When the reaction B-N + NH3 → B-NH2 + H-N of one molecule with one B-N bond in non-crystalline sp² BN (initial state with the molecule next to one 1.48 Å bond chosen for a low-lying saddle point, target B bound to 3 N, departing N bound to 3 B at 102° and 143° from the bond) is calculated with r²SCAN+rVV10 (remark: the glass is a bond-switching model), the B(attacked)–N(leaving) distance is 1.59 angstrom, the B···N separation of the attacked centre and the guest molecule's N is 1.62 angstrom, the separation of the migrating hydrogen from the molecule-derived nitrogen is 1.02 angstrom and the d(N_leaving–H_transferred) is 2.75 angstrom.
When the step from cyclo[C(CHC)CHCHCHCH]* and O* (initial state) to cyclo[C(CC)CHCHCHCH]* and OH* (final state) on the Mo(110) facet is calculated with r²SCAN+rVV10//rev-vdW-DF2 (remark: not checked against measurements), the ΔrE for separately adsorbed species is 0.90 eV.